First-principles data

V-Cr-Fe compound V$_{2}$CrFe (space group Fm-3m)
functional: PBEsol
incompressibility: 255 GPa

Ti$_{4}$InC$_{2}$O (space group P-6m2)
functional: HSE06
incompressibility: 181 GPa

In$_{2}$Ga$_{2}$PSb$_{3}$ (space group P-4m2)
functional: PET-OMat-S (machine-learned potential)
incompressibility: 45 GPa

YAl$_{2}$Hf$_{3}$C$_{5}$N (space group P1)
functional: PET-OMAD-S (machine-learned potential)
incompressibility: 159 GPa

zirconium platinum germanide (ZrPtGe) (space group Pnma)
functional: PET-MAD-S 1.6 (machine-learned potential)
incompressibility: 154 GPa

Pt2Mg3 (space group P-3m1)
functional: vdW-DF2
incompressibility: 75 GPa

WFeNi6 (space group P4/mmm)
functional: PET-OMat-S (machine-learned potential)
incompressibility: 211 GPa

CsNa2As (space group R3m)
functional: SevenNet-0 (machine-learned potential)
incompressibility: 12 GPa